Calculated properties

DFT-r2SCAN predicts that a free-standing wire, 0.42 nm across and running along [100], of orthorhombic ZrSi2 (space group Cmcm) (3 atoms per repeat, as ZrSi2) (remark: magnetic here, unlike the bulk, perhaps spuriously) has an average bond length change upon relaxation from the ideal cut of -8.9 % and a largest center-to-center distance between atoms across the nanowire of 2.7 Å.